Simulation summary

Task: estimate the rev-vdW-DF2 result for Cl* on W-precovered, Si-terminated tetragonal WSi<sub>2</sub>(112) (18.5 W/nm²) (slab area 1.24 × 10⁻¹⁴ cm² per cell) (remark: the layer is metastable).
Answer: minimum bond length from adsorbed-species chlorine to surface tungsten 2.47 angstrom